r2SCAN+rVV10 run on Cr2ZrTe4 [Cm] finished: elongation of the Wulff polyhedron = 1.12, equilibrium crystal shape (ECS) flatness = 1.29, area fraction of the dominant facet family in the Wulff shape = 35 %, mean specific surface energy of the Wulff polyhedron = 0.54 J/m², formation energy of a 5 nm nanoparticle = -0.526 eV per atom, Wadell sphericity of the Wulff polyhedron = 0.89
r2SCAN+rVV10 run on ZnSb2O4 [Pbcn] finished: elongation of the Wulff polyhedron = 1.75, equilibrium crystal shape (ECS) flatness = 1.9, area fraction of the dominant facet family in the Wulff shape = 46 %, mean specific surface energy of the Wulff polyhedron = 0.36 J/m², formation energy of a 5 nm nanoparticle = -1.414 eV per atom, Wadell sphericity of the Wulff polyhedron = 0.79
r2SCAN meta-GGA run on Hf5ScN3 [C2/m] finished: elongation of the Wulff polyhedron = 1.02, equilibrium crystal shape (ECS) flatness = 1.03, mean specific surface energy of the Wulff polyhedron = 2.11 J/m², formation energy of a 5 nm nanoparticle = -1.088 eV per atom, Wadell sphericity of the Wulff polyhedron = 0.94
r2SCAN meta-GGA run on Ru3Ta [Pm-3m] finished: elongation of the Wulff polyhedron = 1, equilibrium crystal shape (ECS) flatness = 1, area fraction of the dominant facet family in the Wulff shape = 53 %, mean specific surface energy of the Wulff polyhedron = 2.69 J/m², formation energy of a 5 nm nanoparticle = 0.106 eV per atom, Wadell sphericity of the Wulff polyhedron = 0.95
r2SCAN+rVV10 run on ordered ZnSe0.5S0.5 [P-4m2] finished: elongation of the Wulff polyhedron = 1, equilibrium crystal shape (ECS) flatness = 1.01, area fraction of the dominant facet family in the Wulff shape = 67 %, mean specific surface energy of the Wulff polyhedron = 0.61 J/m², formation energy of a 5 nm nanoparticle = -0.786 eV per atom, Wadell sphericity of the Wulff polyhedron = 0.91
r2SCAN+D4 run on GeSb4Se4 [P-3m1] finished: elongation of the Wulff polyhedron = 1, equilibrium crystal shape (ECS) flatness = 2.74, area fraction of the dominant facet family in the Wulff shape = 58 %, mean specific surface energy of the Wulff polyhedron = 0.28 J/m², formation energy of a 5 nm nanoparticle = -0.097 eV per atom
r2SCAN+rVV10 run on Ta3O2 [Aem2] finished: elongation of the Wulff polyhedron = 1.4, equilibrium crystal shape (ECS) flatness = 1.49, area fraction of the dominant facet family in the Wulff shape = 44 %, mean specific surface energy of the Wulff polyhedron = 1.46 J/m², formation energy of a 5 nm nanoparticle = -1.507 eV per atom, Wadell sphericity of the Wulff polyhedron = 0.82
r2SCAN+rVV10 run on Hg3Te2Se [Imm2] finished: elongation of the Wulff polyhedron = 1.22, equilibrium crystal shape (ECS) flatness = 1.04, area fraction of the dominant facet family in the Wulff shape = 52 %, mean specific surface energy of the Wulff polyhedron = 0.26 J/m², formation energy of a 5 nm nanoparticle = -0.110 eV per atom, Wadell sphericity of the Wulff polyhedron = 0.92
r2SCAN+rVV10 run on Sc11Te16 [P2/m] finished: elongation of the Wulff polyhedron = 1.07, equilibrium crystal shape (ECS) flatness = 1.05, area fraction of the dominant facet family in the Wulff shape = 32 %, mean specific surface energy of the Wulff polyhedron = 0.64 J/m², formation energy of a 5 nm nanoparticle = -1.290 eV per atom, Wadell sphericity of the Wulff polyhedron = 0.92
r2SCAN+rVV10 run on Gd2GeO5 [P21/c] finished: elongation of the Wulff polyhedron = 1.42, equilibrium crystal shape (ECS) flatness = 1.17, area fraction of the dominant facet family in the Wulff shape = 31 %, mean specific surface energy of the Wulff polyhedron = 1.05 J/m², formation energy of a 5 nm nanoparticle = -3.033 eV per atom, Wadell sphericity of the Wulff polyhedron = 0.87
r2SCAN meta-GGA run on ZrHf4N4 [I4/m] finished: elongation of the Wulff polyhedron = 1, equilibrium crystal shape (ECS) flatness = 1.01, area fraction of the dominant facet family in the Wulff shape = 66 %, mean specific surface energy of the Wulff polyhedron = 1.71 J/m², formation energy of a 5 nm nanoparticle = -1.520 eV per atom, Wadell sphericity of the Wulff polyhedron = 0.82
r2SCAN+rVV10 run on Cu2HgSnTe4 [I-42m] finished: elongation of the Wulff polyhedron = 1, equilibrium crystal shape (ECS) flatness = 1.09, area fraction of the dominant facet family in the Wulff shape = 31 %, mean specific surface energy of the Wulff polyhedron = 0.46 J/m², formation energy of a 5 nm nanoparticle = -0.058 eV per atom, Wadell sphericity of the Wulff polyhedron = 0.96
r2SCAN meta-GGA run on delafossite CuLaO2 finished: elongation of the Wulff polyhedron = 1.53, equilibrium crystal shape (ECS) flatness = 1, area fraction of the dominant facet family in the Wulff shape = 88 %, mean specific surface energy of the Wulff polyhedron = 0.64 J/m², formation energy of a 5 nm nanoparticle = -2.391 eV per atom, Wadell sphericity of the Wulff polyhedron = 0.83
r2SCAN+rVV10 run on Au2Sr3 [R-3] finished: elongation of the Wulff polyhedron = 1.08, equilibrium crystal shape (ECS) flatness = 1, area fraction of the dominant facet family in the Wulff shape = 33 %, mean specific surface energy of the Wulff polyhedron = 0.62 J/m², formation energy of a 5 nm nanoparticle = -0.501 eV per atom, Wadell sphericity of the Wulff polyhedron = 0.96
r2SCAN meta-GGA run on WGd2O6 [P212121] finished: elongation of the Wulff polyhedron = 1.06, equilibrium crystal shape (ECS) flatness = 1.04, area fraction of the dominant facet family in the Wulff shape = 41 %, mean specific surface energy of the Wulff polyhedron = 1.02 J/m², formation energy of a 5 nm nanoparticle = -3.129 eV per atom, Wadell sphericity of the Wulff polyhedron = 0.93
r2SCAN meta-GGA run on Sc4GeN3 [P63/mmc] finished: elongation of the Wulff polyhedron = 1.63, equilibrium crystal shape (ECS) flatness = 1, area fraction of the dominant facet family in the Wulff shape = 56 %, mean specific surface energy of the Wulff polyhedron = 1.70 J/m², formation energy of a 5 nm nanoparticle = -1.640 eV per atom, Wadell sphericity of the Wulff polyhedron = 0.91